First-principles data

the Si-terminated hexagonal MoSi2(10-11) surface with a layer of adsorbed N atoms (A = 1.07 nm²) was studied in optB88-vdW//rev-vdW-DF2 (remark: not checked against measurements; the surface itself rearranges; a forced packing, past saturation), where its mean formation energy per adsorbate (15.0 per nm², against N2(g)) equals -0.76 eV.

Within r2SCAN+rVV10//rev-vdW-DF2, the Si-terminated ZrSi2(021) surface with an adsorbed layer of atomic nitrogen (lattice constants c < a < b) (A = 0.92 nm²) (remark: not checked against measurements) is found to have a mean formation energy per adsorbate (1.1 per nm², against N2(g)) of -1.27 eV and a mean formation energy per adsorbate (4.4 per nm², against N2(g)) of -1.17 eV.

CH3O/Mo(111) (A = 1.2 nm²) was studied in rev-vdW-DF2 (remark: the surface itself rearranges; a forced packing, past saturation), where its mean formation energy per adsorbate (14.1 per nm², against CH4(g), H2O(g) and H2(g)) equals 0.81 eV.

Within RPBE//rev-vdW-DF2, an adlayer of NH on the Si-terminated (10-12) surface of NbSi2 (A = 1.53 nm²) (remark: not checked against measurements; the surface itself rearranges) is found to have a mean formation energy per adsorbate (2.0 per nm², against NH3(g) and H2(g)) of -0.47 eV, a mean formation energy per adsorbate (3.9 per nm², against NH3(g) and H2(g)) of -0.35 eV, a mean formation energy per adsorbate (5.9 per nm², against NH3(g) and H2(g)) of -0.21 eV, a mean formation energy per adsorbate (7.8 per nm², against NH3(g) and H2(g)) of -0.15 eV, a mean formation energy per adsorbate (9.8 per nm², against NH3(g) and H2(g)) of -0.09 eV and a mean formation energy per adsorbate (13.7 per nm², against NH3(g) and H2(g)) of 0.00 eV.

the SiH-covered Si-terminated C49-TiSi2(021) surface (cell axes a < c < b) (A = 1.36 nm²) was studied in r2SCAN+rVV10//rev-vdW-DF2 (remark: not checked against measurements), where its mean formation energy per adsorbate (11.8 per nm², against SiH4(g) and H2(g)) equals -0.31 eV and its mean formation energy per adsorbate (12.5 per nm², against SiH4(g) and H2(g)) equals -0.26 eV.

the (110) facet of IrAl, Al/Ir-terminated, with adsorbed CH3CH(CH2)CH3 (A = 1.02 nm²) was studied in RPBE//rev-vdW-DF2 (remark: not checked against measurements), where its mean formation energy per adsorbate (1.0 per nm², against CH4(g) and H2(g)) equals 3.37 eV, its mean formation energy per adsorbate (2.0 per nm², against CH4(g) and H2(g)) equals 3.37 eV, its mean formation energy per adsorbate (2.9 per nm², against CH4(g) and H2(g)) equals 3.44 eV, its mean formation energy per adsorbate (3.9 per nm², against CH4(g) and H2(g)) equals 3.48 eV, its mean formation energy per adsorbate (4.9 per nm², against CH4(g) and H2(g)) equals 4.00 eV and its mean formation energy per adsorbate (5.9 per nm², against CH4(g) and H2(g)) equals 4.70 eV.

an acetylacetonate adlayer on the Ni/Si-terminated NiSi(111) slab (1.16 nm² cell, acac: acetylacetonate) was studied in rev-vdW-DF2 (remark: not checked against measurements; a wider cell binds a lone adsorbate more strongly), where its mean formation energy per adsorbate (0.9 per nm², against CH4(g), H2O(g) and H2(g)) equals 3.29 eV.

Within rev-vdW-DF2, the (0001) facet of Ti5Si3, Si/Ti-terminated, with adsorbed CH3CH(CH3)O (A = 1.44 nm²) (remark: not checked against measurements) is found to have a mean formation energy per adsorbate (2.1 per nm², against CH4(g), H2O(g) and H2(g)) of -0.63 eV.

CN/δ-Ni2Si(100), Ni-terminated surface (lattice constants c > a > b) (A = 1.05 nm²) was studied in optB88-vdW//rev-vdW-DF2 (remark: not checked against measurements; the surface itself rearranges; at best metastable in rev-vdW-DF2), where its mean formation energy per adsorbate (9.6 per nm², against CH4(g), NH3(g) and H2(g)) equals 2.81 eV.

Within rev-vdW-DF2, an adlayer of NH2 on N/Ti-terminated TiN(100) (1.07 nm² cell) (remark: not checked against measurements) is found to have a mean formation energy per adsorbate (0.9 per nm², against NH3(g) and H2(g)) of -0.32 eV, a mean formation energy per adsorbate (3.7 per nm², against NH3(g) and H2(g)) of -0.38 eV, a mean formation energy per adsorbate (5.6 per nm², against NH3(g) and H2(g)) of -0.38 eV, a mean formation energy per adsorbate (7.5 per nm², against NH3(g) and H2(g)) of -0.37 eV, a mean formation energy per adsorbate (9.3 per nm², against NH3(g) and H2(g)) of -0.34 eV and a mean formation energy per adsorbate (11.2 per nm², against NH3(g) and H2(g)) of -0.30 eV.

Ir(111) with an adlayer of O atoms (A = 1.03 nm²) was studied in RPBE//rev-vdW-DF2 (remark: the surface itself rearranges), where its mean formation energy per adsorbate (15.5 per nm², against O2(g)) equals -0.65 eV.

Rh(111) with an adlayer of C atoms (A = 1.01 nm²) was studied in optB88-vdW//rev-vdW-DF2, where its mean formation energy per adsorbate (11.9 per nm², against CH4(g) and H2(g)) equals 2.55 eV.

P/NiAl(110) adlayer system with atomic P on the mixed Al/Ni termination (A = 0.94 nm²) was studied in r2SCAN+rVV10//rev-vdW-DF2 (remark: not checked against measurements), where its mean formation energy per adsorbate (1.1 per nm², against PH3(g) and H2(g)) equals -1.17 eV, its mean formation energy per adsorbate (4.3 per nm², against PH3(g) and H2(g)) equals -1.13 eV, its mean formation energy per adsorbate (6.4 per nm², against PH3(g) and H2(g)) equals -0.96 eV, its mean formation energy per adsorbate (8.5 per nm², against PH3(g) and H2(g)) equals -0.86 eV, its mean formation energy per adsorbate (10.7 per nm², against PH3(g) and H2(g)) equals -0.74 eV and its mean formation energy per adsorbate (12.8 per nm², against PH3(g) and H2(g)) equals -0.63 eV.

Within RPBE//rev-vdW-DF2, an adlayer of tmm on Ru(10-15) (1.35 nm² cell, tmm: trimethylenemethane) (remark: a forced packing, past saturation) is found to have a mean formation energy per adsorbate (4.4 per nm², against CH4(g) and H2(g)) of 4.99 eV and a mean formation energy per adsorbate (5.2 per nm², against CH4(g) and H2(g)) of 5.58 eV.

an adlayer of CH3C on Al-terminated Al3Ti(110) (1.4 nm² cell) was studied in r2SCAN+rVV10//rev-vdW-DF2 (remark: not checked against measurements; the surface itself rearranges), where its mean formation energy per adsorbate (5.7 per nm², against CH4(g) and H2(g)) equals 2.35 eV and its mean formation energy per adsorbate (7.1 per nm², against CH4(g) and H2(g)) equals 2.40 eV.

CH3O/Cu(111) (A = 0.9 nm²) was studied in r2SCAN+rVV10//rev-vdW-DF2, where its mean formation energy per adsorbate (1.1 per nm², against CH4(g), H2O(g) and H2(g)) equals 0.75 eV, its mean formation energy per adsorbate (3.3 per nm², against CH4(g), H2O(g) and H2(g)) equals 0.81 eV, its mean formation energy per adsorbate (4.4 per nm², against CH4(g), H2O(g) and H2(g)) equals 0.83 eV, its mean formation energy per adsorbate (5.5 per nm², against CH4(g), H2O(g) and H2(g)) equals 0.87 eV, its mean formation energy per adsorbate (6.7 per nm², against CH4(g), H2O(g) and H2(g)) equals 0.90 eV and its mean formation energy per adsorbate (7.8 per nm², against CH4(g), H2O(g) and H2(g)) equals 0.94 eV.